When a lone Ru atom adsorbed on Au(111) with both in-plane lattice constants expanded by 3% is calculated with r2SCAN+rVV10 (remark: this method missed its lab check on metal adatoms; the adatom is metastable, as it's lower once it enters or rearranges the surface), the adsorption energy from the free atom (negative if bound) is -3.506 eV.

When a single H adatom on the Al(110) surface is calculated with r2SCAN+rVV10 (remark: not checked against measurements), the adsorption energy from the free atom (negative if bound) is -2.465 eV.

We ran r2SCAN+rVV10 on a single Co adatom on Cu(100) with Pt in a quarter of its top layer (remark: this method missed its lab check on metal adatoms; the added element's arrangement is assumed) and found that its adsorption energy from the free atom (negative if bound) is -3.611 eV.

We ran r2SCAN+rVV10 on a single Bi adatom on 1L-WSe2 (remark: this method missed its lab check on metal adatoms) and found that its adsorption energy from the free atom (negative if bound) is -0.290 eV.

We ran r2SCAN+rVV10 on a single Co adatom on Ta(110) with Mo in a quarter of its top layer (remark: this method missed its lab check on metal adatoms; functionals disagree on its spin; the added element's arrangement is assumed) and found that its adsorption energy from the free atom (negative if bound) is -4.570 eV.

We ran PBEsol on a lone Mn atom adsorbed on W(110) with both in-plane lattice constants expanded by 1.5% (remark: the same calculation in r2SCAN+rVV10 missed its lab check on metal adatoms) and found that its adsorption energy from the free atom (negative if bound) is -4.008 eV.

When a single hafnium adatom on the silicon (100)-(2×1) surface with one chlorine atom bonded to every dimer atom is calculated with HSE06+D3(BJ)//r2SCAN+rVV10 (remark: the same calculation in r2SCAN+rVV10 missed its lab check on metal adatoms; the adatom is metastable, as it's lower once it enters or rearranges the surface; it lies within the top layers, so is no ordinary adatom), the adsorption energy from the free atom (negative if bound) is -3.731 eV.

We ran RPBE on an adsorbed W monomer on a pseudomorphic Pt double layer on Ru(0001) (remark: the same calculation in r2SCAN+rVV10 missed its lab check on metal adatoms; the adatom is metastable, as it's lower once it enters or rearranges the surface; the added element's arrangement is assumed) and found that its adsorption energy from the free atom (negative if bound) is -5.239 eV.

When an isolated Ni adatom on graphene under 1.5% biaxial tensile strain is calculated with r2SCAN+rVV10 (remark: this method missed its lab check on metal adatoms), the adsorption energy from the free atom (negative if bound) is -1.362 eV.

We ran PBEsol on a lone Co adatom on 1.5% biaxially compressed Ir(111) (remark: the same calculation in r2SCAN+rVV10 missed its lab check on metal adatoms) and found that its adsorption energy from the free atom (negative if bound) is -4.541 eV.

When a Bi adatom on bare RuAl(110) is calculated with r2SCAN+rVV10 (remark: this method missed its lab check on metal adatoms; the program warned about an electronic state; the slab's magnetism may be an artefact), the adsorption energy from the free atom (negative if bound) is -3.869 eV.

We ran RPBE on a single Ti adatom on the Rh(110) surface (remark: the same calculation in r2SCAN+rVV10 missed its lab check on metal adatoms; the adatom is metastable, as it's lower once it enters or rearranges the surface) and found that its adsorption energy from the free atom (negative if bound) is -6.200 eV.

We ran r2SCAN+rVV10 on a lone Ru atom adsorbed on Pt(111) with both in-plane lattice constants expanded by 3% (remark: this method missed its lab check on metal adatoms; the slab's magnetism may be an artefact) and found that its adsorption energy from the free atom (negative if bound) is -5.197 eV.